AlH$_2$(N(CH$_3$)$_3$)(ads) → AlH(N(CH$_3$)$_3$)(ads) + H(ads) on IrAl(110) (Al/Ir-terminated) by harmonic transition-state theory on optB88-vdW//rev-vdW-DF2 (remark: the same calculation in rev-vdW-DF2 missed its lab check on barriers; a bond is so stretched that an adsorbate may be little more than its pieces) -> log10 of the forward rate constant in s⁻¹ (200 °C) 11.1, log10 of the forward rate constant in s⁻¹ (300 °C) 11.4, log10 of the forward rate constant in s⁻¹ (400 °C) 11.7, log10 of the backward rate constant in s⁻¹ (300 °C, per site at unit coverages) 10.2
the reaction SiBrCl2* → SiBrCl* + Cl* on Si/Ti-terminated C54-TiSi2(131) (axes a < b < c) by harmonic transition-state theory on optB88-vdW//rev-vdW-DF2 (remark: the same calculation in rev-vdW-DF2 missed its lab check on barriers) -> log10 of the forward rate constant in s⁻¹ (200 °C) 10.9, log10 of the forward rate constant in s⁻¹ (300 °C) 11.1, log10 of the forward rate constant in s⁻¹ (400 °C) 11.4, log10 of the backward rate constant in s⁻¹ (300 °C, per site at unit coverages) 0.9